Computed values

We ran r²SCAN+rVV10 on the tetragonal Zn₂HgMg₂Se₅(001) surface (I-4m2) and found that its γ_surf is 0.34 J m⁻². When the cristobalite-like BPO₄(100) surface is calculated with r²SCAN, the γ_surf is 0.81 J m⁻². When triclinic Hg₂BiI₂ (P-1) is calculated with HSE06 with spin-orbit coupling, the theoretical band gap is 1.59 eV. We ran r²SCAN+U on tetragonal Fe₈Co₃ZnO₁₆ (P-4m2) (remark: without LO-TO splitting) and found that its highest-frequency Γ mode without LO–TO splitting is 661 cm^-1. When orthorhombic Sn₄Sr (Cmcm) is calculated with r²SCAN, the shear modulus is 18 GPa and the Young's modulus (Y) is 47 GPa. When orthorhombic NiSc₂Si (Amm2) is calculated with r²SCAN+rVV10, the crystal density is 4.24 g/cm3, the energy above the lowest-energy combination of other phases is 62 meV atom⁻¹, the cohesive energy is 5.23 eV per atom and the electronic DOS g(EF) is 0.51 per eV per atom. When tetragonal AlCuGeS₄ (I-4) is calculated with HSE, the theoretical band gap is 2.92 eV. We ran r²SCAN+rVV10 on orthorhombic CrSeCl (Pmmn) and found that its crystal density is 4.31 g/cm3, its energy above the lowest-energy combination of other phases is 21 meV atom⁻¹ and its cohesive energy is 3.75 eV per atom.